Formula & Space group & Case & Functional & Remark & Result \\
\hline
β-Sr$_2$SiO$_4$ & #14 & vacancy on the Sr sublattice ($\mathrm{V_{Sr}}$), site 4e at 0.31 0.16 0.08, in the growth that favours it most & r²SCAN with HSE06 band edges & further charges may be stable & energy of defect formation with the Fermi level at the gap centre -0.41 eV \\
SrIn$_2$Se$_4$ & #70 & Mg substitutional on In ($\mathrm{Mg_{In}}$), site 32h at 0.09 0.0 0.95, in the growth that favours it most & r²SCAN+rVV10 with HSE06 band edges & further charges may be stable & defect formation energy at the valence band maximum (q = 0) 1.14 eV; defect formation energy at the valence band maximum (q = -1) 1.65 eV \\
Ca$_{13}$Rh$_2$ & #2 & (132) face, top layer 3 Ca (out of Ca$_{13}$Rh$_2$), then Ca$_{10}$Rh$_2$ (out of Ca$_{13}$Rh$_2$) and Ca$_{13}$Rh$_2$ & r2SCAN & - & direction-averaged surface stress (tensile positive) 0.3 N/m \\
Zn$_3$O(SO$_4$)$_2$ & #11 & interstitial Li ($\mathrm{Li_{i}}$), in the growth that favours it most & r²SCAN with HSE06 band edges & further charges may be stable & energy of defect formation with the Fermi level at the gap centre 0.65 eV \\
Sr7Zr(BO3)6 & R-3 & (11-20) surface, ending in O over half a plane of Sr and Sr & r2SCAN & - & filled surface-state level above E$_v$ 0.34 eV; direction-averaged surface stress (tensile positive) 0.7 N/m \\
Rh2O3(II)-type In$_2$O$_3$ & - & Mg substitutional on In ($\mathrm{Mg_{In}}$) & r²SCAN with HSE06 band edges & - & (-/+) thermodynamic transition level above the valence band edge 1.10 eV; (-/+) thermodynamic transition level below the conduction band edge 1.38 eV \\
Si$_2$NCl$_5$ & #14 & (001) face, top layer Cl, then Cl, Cl, Si and N & r²SCAN+rVV10 & - & surface energy per unit area 0.10 J/m2 \\
K$_3$BAs$_2$ & #15 & C substitutional on As ($\mathrm{C_{As}}$) & r²SCAN+rVV10 with HSE06 band edges & further charges may be stable & (-/0) thermodynamic transition level above the valence band edge 1.35 eV; (-/0) thermodynamic transition level below the conduction band edge 0.75 eV \\
ordered KMgAs$_{0.5}$P$_{0.5}$ & #99 & Mg-on-K antisite defect ($\mathrm{Mg_{K}}$), site 1b at 0.5 0.5 0.28 & HSE06 & - & (0/+) thermodynamic transition level above the valence band edge 1.56 eV; (0/+) thermodynamic transition level below the conduction band edge 0.71 eV; (-/0) thermodynamic transition level above the valence band edge 1.87 eV; (-/0) thermodynamic transition level below the conduction band edge 0.40 eV \\
C$_2$H$_4$K$_2$N$_2$O$_5$ & #14 & - & r²SCAN+rVV10 & - & exfoliation energy (E$_{exf}$) 28.5 meV Å⁻²; exfoliation energy 45 meV/atom; monolayer IP 4.84 eV; depth of the monolayer conduction band minimum below the vacuum level 1.28 eV \\
ordered Hg$_{0.5}$Cd$_{0.5}$S & #33 & (110) face, top layer CdS, then CdS, from the bulk band edges & r²SCAN+rVV10 & - & electron affinity (EA) 5.22 eV \\
In(SeO$_3$)(OH) & #2 & F substitutional on O ($\mathrm{F_{O}}$), site 2i at 0.35 0.88 0.31, in the growth that favours it most & r²SCAN with HSE06 band edges & further charges may be stable & defect formation energy at the valence band maximum (q = +1) -1.90 eV; defect formation energy at the valence band maximum (q = 0) 1.41 eV; defect formation energy at the valence band maximum (q = -1) 4.87 eV \\
cubic La2O3 & Ia-3 & - & r²SCAN with HSE06 band edges & - & p-type doping limit above the VBM 0.78 eV; n-type Fermi-level limit below the conduction band edge 0.19 eV \\
Ba$_8$Al$_{10}$O$_5$(BO$_3$)$_{12}$ & #2 & (101) face, top layer 2 Al (out of Al$_2$O$_3$B$_3$), then 2 O (out of O$_3$B), 2 O, OB (out of O$_3$B), O$_3$B$_3$ (out of Al$_2$O$_3$B$_3$) and O, from the bulk band edges & HSE06 & - & valence band maximum below the vacuum level 7.99 eV \\
Ba4YMn3O12 & R-3m & (01-12) surface, ending in BaO over Ba & r2SCAN & - & electron work function 4.41 eV \\
CaPdP$_2$O$_7$ & #74 & Pd-on-Ca antisite defect ($\mathrm{Pd_{Ca}}$) & r²SCAN with HSE06 band edges & further charges may be stable & ZPL (h⁺ capture at q = -1) 1.46 eV; reorganization energy for hole capture by the q = -1 defect 0.34 eV; average phonon energy for hole capture in charge state -1 72 meV; lower bound on the electron–phonon coupling strength (Huang–Rhys S) for hole capture at defect charge -1 4.7; classical NMP hole-capture barrier (initial charge state -1) 0.93 eV; photoluminescence peak energy for radiative recombination of a valence-band hole with the defect in charge state -1 1.12 eV \\
Ca$_3$Co$_2$O$_6$ & #15 & (11$\bar{1}$) face, top layer 2 Ca, then 2 O & r²SCAN+U & - & direction-averaged surface stress (tensile positive) 1.1 N/m \\
monazite-type LaAsO$_4$ & - & (011) face, top layer O, then O and LaAs, from the bulk band edges & r2SCAN & - & valence band maximum below the vacuum level 7.62 eV \\
ZnBr$_2$ & #142 & Se substitutional on Br ($\mathrm{Se_{Br}}$), site 32g at 0.01 -0.0 0.88 & HSE06 & - & (0/+) thermodynamic transition level above the valence band edge 1.08 eV; (0/+) thermodynamic transition level below the conduction band edge 3.44 eV; (-/0) thermodynamic transition level above the valence band edge 2.43 eV; (-/0) thermodynamic transition level below the conduction band edge 2.08 eV \\
La$_2$PtCuSn$_4$ & #38 & (113) face, top layer half a layer of Cu, then Pt & r2SCAN & - & electron work function 3.83 eV \\
CuAu-ordered InGaP2 & P-4m2 & P on Ga's site & r²SCAN with HSE06 band edges & - & free-to-bound emission linewidth at 300 K (electron capture in charge state +2) 0.31 eV \\
CaHfS$_3$ & #62 & (100) face, top layer 2 S, then Ca, from the bulk band edges & HSE06 & - & valence band maximum below the vacuum level 6.64 eV \\
BaMg2(BO3)2 & P-1 & (010) surface, ending in O over O and MgB, from the bulk band edges & HSE06 & - & valence band maximum below the vacuum level 6.86 eV \\
CrAlSbO6 & P4_2nm, tetragonal & (100) slab, top layer 3 O, then AlCrSb & r²SCAN+U & - & local magnetic moment of the topmost Cr atoms 1.62 μ_B \\
ZnMoTeO$_6$ & #18 & neutral vacancy on the O sublattice ($\mathrm{V_{O}}$), site 4c at 0.22 0.67 0.11, O-rich & r²SCAN+rVV10 & - & defect formation enthalpy ΔH$_f$ 3.64 eV \\
AgTi$_3$S$_6$ & #163 & (0001) face, top layer half a layer of Ag, then 3 S & r2SCAN & - & direction-averaged surface stress (tensile positive) -0.2 N/m \\
Zn4P6N12S & I-43m & neutral S vacancy, S-rich & r2SCAN & - & formation energy before relaxation 5.11 eV; ΔM$_{tot}$ 0.0 μ_B \\
B35 CoSn & - & (10$\bar{1}$0) face, top layer half a layer of CoSn, then Sn & r2SCAN & - & electron work function 4.35 eV \\
TiSn$_9$O$_{20}$ & #12 & vacancy on the Ti sublattice ($\mathrm{V_{Ti}}$), in the growth that favours it most & r²SCAN with HSE06 band edges & - & defect formation energy at the valence band maximum (q = +3) 5.39 eV; defect formation energy at the valence band maximum (q = +1) 7.36 eV; defect formation energy at the valence band maximum (q = 0) 8.71 eV; defect formation energy at the valence band maximum (q = -1) 10.60 eV; defect formation energy at the valence band maximum (q = -3) 14.19 eV; defect formation energy at the valence band maximum (q = -4) 16.65 eV \\
MgPdO$_3$ & #161 & (10$\bar{1}$1) face, top layer O, then Mg, O and Pd, from the bulk band edges & HSE06 & - & valence band maximum below the vacuum level 7.67 eV \\
Mg$_2$Ti$_3$O$_8$ & #186 & vacancy on the Ti sublattice ($\mathrm{V_{Ti}}$) & r²SCAN with HSE06 band edges & - & free-to-bound emission linewidth at 300 K (electron capture in charge state -3) 0.68 eV \\
Sc$_6$MoO$_{12}$ & #148 & Mg substitutional on Sc ($\mathrm{Mg_{Sc}}$) & r²SCAN with HSE06 band edges & - & number of singly occupied orbitals in the +2 charge state 1; number of singly occupied orbitals in the +1 charge state 0.00; number of singly occupied orbitals in the -1 charge state 0.00 \\